Simulation summary

## RbGaSbH in P3m1
DFT (LDA) results
formation energy from the elements: -0.39 eV atom⁻¹

## orthorhombic manganese oxide (MnO₂) in Pnnm
DFT (LDA) results
calculated E_gap: 0.00 eV
measured: MnO2 (phase not stated): band gap 0.25 eV

## tetragonal Cd-Co compound Cd₄Co in I4/m, +2.25% biaxial strain in the (001) plane
vdW-DF3-opt2 results
remark: doubtful
mean atomic volume: 19.6 A^3/atom

## trigonal Ni-Ru-Cu compound NiRu₃Cu₈ in P3̄m1, on the lattice of Co3NiCu8
DFT-HSE06 results
calculated E_gap: 0.00 eV

## orthorhombic Cd₂Mg₂SeTe₃ in Fmm2
DFT-HSE06 results
calculated E_gap: 2.23 eV

## trigonal Sr-Zn-Bi compound SrZn₂Bi₂ in P3̄m1
HSE12s results
elastic-constant Debye temperature T_D: 160.9 K

## B2 AlRu, +3% shear strain between [001] and [110]
optB88-vdW results
softest optical mode frequency at q = 0 (negative if unstable): 273.9 cm⁻¹

## orthorhombic zirconium selenide (ZrSe₂) in Cmc2₁
r2SCAN+D3(BJ) results
a-axis lattice constant: 3.793 Å
lattice constant b: 6.556 Å
unit-cell edge length c: 12.50 Å
volumetric mass density: 5.323 g/cm3
average nearest-neighbor distance: 2.688 Å
mean Se–neighbor distance (3 nearest neighbors): 2.690 Å
measured: ZrSe2 (hexagonal, P-3m1): density 5.48 g/cm³

## monoclinic scandium tin sulfide (Sc₂SnS₄) in C2/m
PET-OMat-S (machine-learned potential) results
formation energy from the elements: -1.47 eV atom⁻¹

## rhombohedral Al₂B₂P₃Sb in R3m
r2SCAN0 results
calculated min. direct gap: 2.421 eV

## trigonal lanthanum platinum palladium silicide (LaPt₂PdSi₂) in P3̄m1
DFT-PBEsol results
mean atomic volume: 17.7 A^3/atom

## orthorhombic AlGaNAs in P222₁, +2% biaxial strain in the (010) plane
DFT-r2SCAN results
maximum first-shell Ga–neighbour separation r_max: 2.122 Å
perpendicular strain ε_⊥ along the (010) normal: -2.155 %